Simulation summary

When RhNiCu [Fmm2] is calculated with DFT-LDA (remark: doubtful), the net magnetization is 0.31 μB/atom.

When Rb4Ni7In2 [R-3m] is calculated with GGA-PBE, the formation energy per atom is 0.42 eV atom⁻¹.